Calculated properties

## Al₄PN₃ (P4̄3m)
DFT (LDA) results
enthalpy of mixing ΔH_mix from the F4̄3m end members AlP and AlN: 284.0 meV atom⁻¹